Ti6Ge (space group P31m, no. 157) was studied in r²SCAN, where its formation energy equals -0.23 eV/atom.
ScRhP (space group Pnma) was studied in r²SCAN, where its formation energy equals -1.40 eV/atom.
Within r2SCAN+U, MoAlLi2O4 (space group R-3m, no. 166) is found to have a formation energy of -2.43 eV/atom.
Within r2SCAN+U+rVV10, Ti3As2O9 (space group P21, no. 4) (no spin) is found to have a formation energy of -2.55 eV/atom.
ordered Ta0.6Nb0.4Ir3 (space group R-3m, no. 166) was studied in r²SCAN, where its formation energy equals -0.72 eV/atom.
Within r²SCAN, Sc2Ba2Te5 (space group C2/m, no. 12) is found to have a formation energy of -1.69 eV/atom.
Ca3ScAlSb4 (space group Pbam) was studied in r²SCAN, where its formation energy equals -0.94 eV/atom.
Within r2SCAN+rVV10, In5Mg2Sb7 (space group Imm2, no. 44) is found to have a formation energy of -0.16 eV/atom.
Within r²SCAN, Fe2CrV3 (space group P-3m1, no. 164) is found to have a formation energy of -0.07 eV/atom.
GaSiO5B (space group C2/c, no. 15) was studied in r²SCAN, where its formation energy equals -2.49 eV/atom.
Within r²SCAN, TaZr2BC2 (space group C2/m, no. 12) is found to have a formation energy of -0.91 eV/atom.
TeI2 (space group I41/amd) was studied in r2SCAN+rVV10, where its formation energy equals 0.02 eV/atom.
TiMgLuH7 (space group P-1, no. 2) was studied in r2SCAN+rVV10, where its formation energy equals -0.49 eV/atom.
Within r²SCAN, AuMgYO3 (space group R-3m, no. 166) is found to have a formation energy of -2.58 eV/atom.
CSb7 (space group P-3m1, no. 164) was studied in r2SCAN+rVV10, where its formation energy equals 0.01 eV/atom.
IrPt2O6 (space group Pnnm, no. 58) was studied in r²SCAN, where its formation energy equals -0.72 eV/atom.
NbS3 (niobium trisulfide) (space group P21/m, no. 11) was studied in r2SCAN+rVV10, where its formation energy equals -0.94 eV/atom.
RbInO2 (space group I-42d) was studied in r2SCAN+rVV10, where its formation energy equals -1.73 eV/atom.
Within HSE, CrCu2O5 (space group I41/a, no. 88) is found to have a formation energy of -0.98 eV/atom.
Within r²SCAN, CoSrN (space group Cmcm, no. 63) is found to have a formation energy of -0.56 eV/atom.
Within r2SCAN+rVV10, CuLaSiTe4 (space group Ama2, no. 40) (no spin) is found to have a formation energy of -0.71 eV/atom.
ScFr3F6 (space group Fm-3m, no. 225) was studied in r²SCAN, where its formation energy equals -3.48 eV/atom.
GdB2C (space group Pmma, no. 51) was studied in r²SCAN, where its formation energy equals -0.51 eV/atom.
Within r²SCAN, Cu2FeMg (space group Cm, no. 8) is found to have a formation energy of -0.04 eV/atom.